Simulation summary

Task: estimate the PBE result for ordered ZnS$_{0.6}$Se$_{0.4}$ in Cm, no. 8.
Answer: enthalpy of formation -0.77 eV atom⁻¹

Task: estimate the PBE+D3(BJ) result for the (11-20) surface of RbLuSe2 in R-3m (6.2 Å film).
Answer: surface energy 0.78 J/m²

Q: What does revTPSS give for In substituting for Si in ZrSiC2 in R3m (1 in 7) (remark: doubtful)?
A: The net μ$_{spin}$ per cell is 0.333 Bohr magnetons and the largest local magnetic moment (spin contribution) is 0.015 Bohr magnetons.

Task: estimate the PBE result for a (010)-oriented Nb$_{3}$AsP$_{2}$ surface in Imm2, no. 44 (10.1 Å film).
Answer: workfunction 4.62 eV

Q: What does HSE06+D3(BJ)-ATM give for a vanadium atom occupying a Ti lattice site (site 1 of 2) in ordered Hf$_{0.25}$Ti$_{0.75}$O$_{2}$ in Immm, no. 71 (1 in 9)?
A: The net μ$_{spin}$ per cell is 1 Bohr magnetons.

Q: What does PBEsol give for a Nb atom occupying a Ta lattice site in TaMo$_{2}$N$_{3}$ in Pmm2, no. 25 (25% Nb)?
A: The D(E) averaged from about 0.4 eV below to about 0.4 eV above E$_{F}$ is 0.443 states/eV per atom.

Task: estimate the PBE+U result for a (10-10)-oriented zinc oxide surface (8.4 Å film).
Answer: calculated minimum vertical band gap 1.560 eV
Measurements on bulk ZnO (P63mc) find a band gap of 3.37 eV (300 K).

Task: estimate the SevenNet-l3i5 (machine-learned potential) result for MgCdZnO$_{3}$ in P3m1, no. 156.
Answer: min. optical phonon freq. at Γ (imag. as negative) 97.43 1/cm

Task: estimate the LDA result for a neutral Mo vacancy (site 2 of 2) in NbWMo2S8 in P3m1 (36-atom cell, from the pure elements) (remark: doubtful: it includes the strain energy of another functional's geometry).
Answer: formation energy 7.08 eV

Task: estimate the r2SCAN result for a (10-10)-oriented CoNi$_{2}$Si$_{6}$ surface in P-3m1, no. 164 (6.6 Å film).
Answer: workfunction 4.90 eV

Task: estimate the HSE06 result for germanium.
Answer: calculated max. energy gap near E$_{F}$ 0.257 eV and calculated gap between the highest occupied and lowest unoccupied levels 0.257 eV

Task: estimate the PET-OMat-S (machine-learned potential) result for a neutral C vacancy defect in cubic niobium carbide (54-atom cell, Nb-rich).
Answer: formation energy -1.32 eV

Q: What does PBE give for a (100)-oriented AgCuAl surface in I4mm, no. 107 (11.0 Å film)?
A: The calculated band gap E$_{g}$ is 0.00 eV.

Task: estimate the MACE-MPA-0 (machine-learned potential) result for P substituting for Te (next to 2 Cd and 2 Hg) in CdHgSTe in P2 (1 in 6).
Answer: ΔE$_{sub}$ 0.96 eV

Q: What does PBE+D3(BJ) give for a 2D sheet of WSTe in R3m, no. 160 (2 layers) (remark: doubtful)?
A: The E$_{vac}$ − E$_{CBM}$ is 3.02 eV.

Task: estimate the r2SCAN+D3(BJ)-ATM result for a 2D sheet of NbMoSe$_{4}$ in Pmma, no. 51 (3 layers).
Answer: cleaving energy 0.36 J/m²

Q: What does LDA give for a (100)-oriented Sc$_{3}$AlIn$_{2}$N$_{6}$ surface in C2/m, no. 12 (4.7 Å film)?
A: The average nearest-neighbor distance ⟨d$_{NN}$⟩ is 2.069 angstrom, the film thickness measured between the outermost atomic centers is 3.381 angstrom and the shortest nearest-neighbor distance is 1.981 angstrom.

Q: What does HSE06 give for a Co atom occupying an In lattice site in 3R-copper indium oxide (1 in 7) (remark: doubtful)?
A: The calculated max. energy gap near E$_{F}$ is 1.192 eV.

Q: What does HSE06@PBE give for a (100)-oriented PbFCl-type BaFI surface (4.6 Å film)?
A: The calculated minimum vertical band gap is 5.019 eV.

Task: estimate the r2SCAN result for a (110)-oriented SnSi$_{2}$ surface in I4$_{1}$/amd, no. 141 (7.0 Å film).
Answer: workfunction 4.34 eV

Task: estimate the PBE result for a (110)-oriented half-Heusler titanium nickel tin surface in F-43m, no. 216 (4.1 Å film).
Answer: valence band maximum below the vacuum level 4.15 eV

Task: estimate the SevenNet-l3i5 (machine-learned potential) result for GeSi$_{2}$ in P3m1, no. 156.
Answer: enthalpy of formation 0.02 eV atom⁻¹

Task: estimate the PBE+D3(BJ) result for ordered In$_{0.5}$Ga$_{0.5}$Se in P-3m1, no. 164.
Answer: lattice parameter a 3.893 angstrom, c-axis length 16.41 angstrom, ρ 5.280 g cm⁻³, average nearest-neighbor distance ⟨d$_{NN}$⟩ 2.571 angstrom and mean interlayer spacing ⟨d⟩ 8.205 angstrom

Q: What does optB88-vdW give for an In atom occupying a Sn lattice site (site 2 of 3) in ordered Sn$_{0.5}$Ge$_{0.5}$ in P3m1, no. 156 (1 in 12)?
A: The D(E) averaged from about 0.4 eV below to about 0.4 eV above E$_{F}$ is 0.180 states/eV per atom.

Q: What does MACE-MPA-0+D3(BJ) (machine-learned potential) give for a neutral Na-on-S antisite defect (site 1 of 2) in KNa$_{5}$S$_{6}$ in Amm2, no. 38 (36-atom cell, from the pure elements)?
A: The formation energy is 0.11 eV.

Task: estimate the r2SCAN result for potassium tetrafluoronickelate(II) in I4/mmm, no. 139.
Answer: largest local magnetic moment (spin contribution) 1.723 Bohr magnetons
Experimentally, K2NiF4 (I4/mmm) has an ordered moment of 2 μB (K2NiF4 type, for Ni).

Q: What does PET-OMat-S (machine-learned potential) give for a (100)-oriented Mn$_{2}$Fe$_{2}$Co surface in C2/m, no. 12 (11.5 Å film)?
A: The surface energy is 2.70 J/m².

Task: estimate the r2SCAN result for a F atom occupying an O lattice site in ordered Mg$_{0.5}$Zn$_{0.5}$O in P-4m2, no. 115 (1 in 16) (remark: doubtful: it includes the strain energy of another functional's geometry).
Answer: ΔE$_{sub}$ 0.62 eV

Task: estimate the PBE+D3(BJ) result for the (110) surface of CsI in Fm-3m (5.4 Å film).
Answer: E$_{vac}$ − E$_{CBM}$ 1.55 eV
Measurements on CsI (Pm-3m) find an electron affinity of 0.1 eV.

Task: estimate the PBEsol result for a (010)-oriented Y$_{3}$Ru surface in Pnma, no. 62 (9.1 Å film).
Answer: average nearest-neighbor distance ⟨d$_{NN}$⟩ 2.750 angstrom, film thickness measured between the outermost atomic centers 7.729 angstrom and shortest nearest-neighbor distance 2.700 angstrom

Q: What does LDA give for a (110)-oriented VMn surface in Pm-3m, no. 221 (10.2 Å film) (remark: doubtful)?
A: The D(E) averaged from about 0.2 eV below to about 0.2 eV above E$_{F}$ is 0.860 states/eV per atom.

Task: estimate the LDA result for a Cd atom occupying an Al lattice site (site 2 of 2) in Al$_{4}$Zr$_{2}$C$_{5}$ in R-3m, no. 166 (8.33% Cd).
Answer: D(E) averaged from about 0.4 eV below to about 0.4 eV above E$_{F}$ 0.189 states/eV per atom